Crystal & Symmetry & Theory & Distance to the convex hull [meV per atom] & E$_{coh}$ [eV per atom] & Mass per unit volume [g/cm3] & Formation energy per atom including spin-orbit coupling [eV per atom] \\
\hline
HfZr$_{2}$Pd$_{4}$Sb$_{4}$ & I-42m & DFT (r2SCAN) & 0.0 & 4.84 & 8.42 & -0.803 \\